Calculated properties

We ran r²SCAN on MgAuZn4 (space group Cmcm) and found that its width of hyperbolic range is 0.00 eV and its mean interband ε2 from 800 to 2500 nm is 60. We ran r2SCAN shifted to the HSE06 gap on SrCu2Se2 (space group Fddd) and found that its calculated onset above band gap is 0.22 eV, its onset of direct absorption at 10 per μm is 2.74 eV, its direct absorption at 589 nm is 3.7 per μm and its efficiency of an ideal solar cell 0.5 μm thick by direct absorption is 26.3 %. We ran r2SCAN+rVV10 on Y6Te5Se (space group C2/m) and found that its mean Bader basin volume (Y) is 17.2 Å³, its mean Bader basin volume (Te) is 40.5 Å³ and its mean Bader basin volume (Se) is 32.5 Å³. When Hf3Pd2AuAl3 (space group P-62m) is calculated with r²SCAN, the elastic constant (C11) is 220 GPa, the elastic constant (C12) is 89.5 GPa, the elastic constant (C13) is 143 GPa, the elastic constant (C33) is 183 GPa and the elastic constant (C44) is 84.9 GPa. When Yb3Cu2O4Br2 (space group I4/mmm) is calculated with r2SCAN+rVV10, the electrons per atom (filled shells, O 2p) is 5.0, the band centre from the Fermi level (filled shells, O 2p) is -5.35 eV, the electrons per atom (filled shells, Br 4p) is 5.3 and the band centre from the Fermi level (filled shells, Br 4p) is -4.94 eV. We ran r²SCAN on SrHfP2 (space group R3m) and found that its permittivity at 633 nm (ε1) is 2.4 and its permittivity at 633 nm (ε2) is 15. We ran r2SCAN+rVV10 on ordered W0.75Mo0.25SeS (space group P3m1) and found that its distance to the next valence band is 0.06 eV. When MgCu3 (space group I4/mmm) is calculated with r²SCAN, the interband ε2 (0.5 eV) is 31, the interband ε2 (0.75 eV) is 31, the interband ε2 (1 eV) is 12, the interband ε2 (1.25 eV) is 6.3, the interband ε2 (1.5 eV) is 3.9 and the interband ε2 (2 eV) is 2.5.